formula  symmetry  theory  energy above the convex hull of other compositions from a machine-learning potential [meV atom⁻¹]  pressure predicted by a machine-learning interatomic potential for the DFT-relaxed cell [GPa]
Mg2Rh  I4/mmm  the learned potential PET-MAD  -20  -1.3